First-principles data

ordered Si<sub>0.125</sub>Ge<sub>0.875</sub> (No. 115) was studied in PBEsol (remark: without LO-TO splitting), where its top zone-centre optical mode equals 392 cm^-1.